1. Li$_{3}$AsSe$_{4}$ [I$\bar{4}$2m]: DFT (r2SCAN) electronic part of the relative permittivity (ε$_{el}$) 5.14, lowest optical phonon frequency ω$_{opt}$(Γ) 55 cm^-1, maximum phonon frequency ω$_{max}$ at Γ (with NAC) 402 cm^-1, average frequency of the IR-active modes 251 cm^-1
2. PdCaSr [Pnma]: r2SCAN, from the optical spectrum Drude plasma frequency 2.69 eV
3. Pd2PtCd [P4/mmm]: DFT (r2SCAN) transport spin polarization (negative if minority spins dominate) 0.0 %, lowest plasma frequency ω$_{p}$ along any direction 5.83 eV, largest plasma energy ħω_p along any direction 6.74 eV, ρλ product 8.1 10⁻¹⁶ Ω m², ρλ figure of merit along the optimum axis 6.8 10⁻¹⁶ Ω m², resistivity–mean free path product along the least favorable axis 9.0 10⁻¹⁶ Ω m²
4. ScCuSrSe$_{3}$ [Cmcm]: hybrid DFT (HSE06) calculated E$_{gap}$ 1.57 eV
5. NaInSnO4 [Pnma]: DFT (r2SCAN) calculated E$_{gap}$ 1.87 eV
6. HfCu2Si2 [I4/mmm], wavelength: 633, thickness: 10: PBEsol, from the optical spectrum Drude plasma frequency 3.52 eV
7. AlCa$_{3}$N$_{3}$ [P2$_{1}$/c]: r2SCAN, of the electrons alone, at long wavelengths index of refraction 2.298, double refraction 0.041
8. CaNiH3 [Pm-3m], at: R: r2SCAN, harmonic r2SCAN wavenumber of the lowest Γ-point optical phonon (negative when imaginary) 197 cm^-1, highest optical phonon frequency at the Gamma point calculated with r2SCAN without LO/TO splitting 1179 cm^-1, lowest cell-doubling phonon frequency (r2SCAN, negative if imaginary) 136 cm^-1, most negative vibrational frequency with the r2SCAN meta-GGA (0 if all frequencies are real) 0 cm^-1, highest r2SCAN phonon frequency 1271 cm^-1, average phonon frequency ⟨ω⟩ calculated with r2SCAN 649 cm^-1
9. BiCl3 [R-3]: r2SCAN+rVV10 crystallographic density D$_{x}$ 4.23 g/cm³, cohesive energy E$_{c}$ 2.79 eV atom⁻¹; vs experimental value: BiCl3 (Pna21): cohesive energy 951.2 kJ/mol (298 K, enthalpy of atomisation at 298.15 K); BiCl3 (phase not stated): density 4.75 g/cm³ (298 K)
10. NaRbBr$_{2}$ [R$\bar{3}$m]: DD-RSH-CAM with spin-orbit coupling calculated bandgap difference (lowest direct − fundamental, DD-RSH-CAM) 0.00 eV
11. CsSnF3 [R3c]: DFT (r2SCAN) static k value 6.3
12. NaHf2N3 [Cmcm]: hybrid DFT (HSE06) formation energy from the elements -1.41 eV atom⁻¹
13. La3GaO [Pm-3m]: DFT-PBEsol ω$_{log}$ 11.5 meV, λ$_{L}$ (clean limit) 55 nm, superconducting coherence length in the clean limit 3524 nm, λ × mean-squared phonon energy 99 meV², clean-limit depairing current density 1 MA/cm²
14. Ta$_{2}$SrNa$_{2}$O$_{7}$ [I4/mmm]: PBE0 total magnetic moment per atom 0.00 μ_B/atom
15. PtRe$_{2}$ [P6$_{3}$/mmc]: DFT-PBEsol minimum eigenvalue of the electron-phonon resistivity tensor ρ$_{e}$-ph at 300 K 9.71 μΩ-cm, ρ$_{max}$/ρ$_{min}$ over crystal directions 2.05, line resistivity at 8 nm linewidth and 300 K (square cross-section) 17.2 μΩ-cm
16. TiLi$_{2}$TeO$_{6}$ [R3]: DD-r2SCANH with spin-orbit coupling DD-r²SCANH direct–fundamental gap difference E$_{g}$,dir − E$_{g}$ 0.42 eV